Calculated properties

| Compound | Symmetry | Case | Theory | Remark | Result |
|---|---|---|---|---|---|
| clean C54-TiSi<sub>2</sub>(001) slab | - | surface Ti atom (bonded to 8 Si, and to O of the adsorbate; 0.1 Å above the adsorbate-free surface's top heavy atom; one of 2 alike) beside intact adsorbed MoO2Cl2, coverage 0.64 × 10¹⁴ cm⁻² | r²SCAN ΔSCF on r²SCAN+rVV10 geometries | its lab check passed, but had no case like this; the thin slab distorts; the surface is metastable, as it has a lower form; partly dissociated, with a bond stretched by over 18%; at best metastable, as a reacted form is lower | Ti 2p3/2 core-level shift with respect to the substrate line 0.82 eV; Ti 2p3/2 XPS shift due to initial-state effects, measured from the substrate's own peak 0.95 eV; Ti 2p3/2 core-level shift from the substrate line (final-state part only) -0.13 eV |
| amorphous InGaZnO<sub>4</sub> surface at a coverage of 6.9 OH per nm² | - | In atom (in C5H8InO3; bonded to 3 O, and to 2 O of the surface) of the adsorbed product of the step O-In(acac)2* + H2O → O-In(OH)(acac)* + Hacac (earlier: In(acac)3 binds at O-H and loses acac as Hacac), coverage 0.86 × 10¹⁴ cm⁻² | PBEsol ΔSCF on r²SCAN+rVV10 geometries | its lab check passed, but had no case like this; one small patch, and a learned potential made the glass; the surface is metastable, as it has a lower form; the product may have lower forms | In 3d5/2 core-level shift with respect to the substrate line 0.69 eV |
| amorphous Si<sub>3</sub>N<sub>4</sub> with 4.3 NH<sub>2</sub> and 4.3 NH per 100 Å² of surface | - | inhibitor layer of 1,2-ethanedithiol (bound by ethanedithiol + NH2* → C2H5S2* + NH3), supercell area of 1.16 nm² | ωB97M-V//r²SCAN+rVV10 | r2SCAN+rVV10 missed its lab check on layers' densities and losses; one patch of a glass that a learned potential made; the slab has a lower form; this layer may not form | saturation coverage θ<sub>sat</sub> (filled until no sites remain or further molecules gain over 0.6 eV less than the first) 3.4 molecules per nm² |
| hydroxylated (101) face of α-cristobalite (SiO<sub>2</sub>) bearing 4.9 Q³ silanols per nm² | - | etch step (*O)3Si(OCH3) + H2O(g) → (*O)2Si(OCH3)(OH) + *OH (H2O breaking the Si-O back bond), in-plane cell area of 1.63 nm² | r²SCAN+rVV10 | - | ΔE<sub>ZPE</sub>, adsorbed reactant to TS -0.09 eV; vibrational zero-point correction to the saddle-point energy relative to the infinitely separated reactants 0.03 eV; change in zero-point energy upon adsorption, before reaction 0.12 eV; zero-point energy difference, product minus isolated reactants 0.11 eV |
| Pt5AgSi | P4/mmm | - | r²SCAN | not checked against measurements | ballistic-limit conductance per cross-sectional area, current crossing the (001) plane 0.879 ×10¹⁵ S/m²; ballistic-limit conductance per cross-sectional area, current crossing the (100) plane 0.881 ×10¹⁵ S/m²; ballistic-limit conductance per cross-sectional area, current crossing the (110) plane 0.866 ×10¹⁵ S/m²; ballistic-limit conductance per cross-sectional area, current crossing the (101) plane 0.917 ×10¹⁵ S/m²; ballistic-limit conductance per cross-sectional area, current crossing the (111) plane 0.871 ×10¹⁵ S/m²; mean ballistic G/A, averaged over all planes 0.898 ×10¹⁵ S/m² |
| Si-N bond-breaking reaction in wet etching of silicon nitride by aqueous F⁻ (cluster model Si(OH)F<sub>2</sub>-NHSiH<sub>3</sub>) | - | microsolvated by 3 extra waters, 1 mol/L etchant, associative route | ωB97M-V/SMD//B3LYP-D4 | this method missed its lab check; ωB97M-V's Si-N barriers are far below those from measured etch rates | ΔG‡ at 25 °C (maximum rise in G from the reactants or any prior on- or off-path minimum) 59.3 kJ/mol; lg(k/s⁻¹) per bond from Eyring theory at 25 °C and c(etchant) = 1 mol/L 2.4; log_10 of the per-bond second-order Eyring rate constant (M⁻¹ s⁻¹) at 25 °C in the dilute limit 5.3 |
| bismuth-doped SiGe (F-43m) with a dopant concentration of 2.2×10²⁰ atoms/cm³ (0.926% of the silicon replaced) | - | ordered alloy, periodic dopants in charge state q = 0, undoped lattice parameters from r2SCAN, w/o SOC | TASK on r²SCAN geometries | the same calculation in HSE06 missed its lab check | m*<sub>e</sub>,opt 0.307 m0; bare plasma energy 0.987 eV |
| amorphous-phase Ga<sub>2</sub>O<sub>3</sub> | - | O atom (bonded to 3 Ga at 1.84 to 1.99 Å), pristine, quenched model 4 | HSE06 on r²SCAN geometries | such values missed their lab check; a learned potential made the glass | ¹⁷O quadrupole coupling C_Q (eQV_zz/h) 5.43 MHz |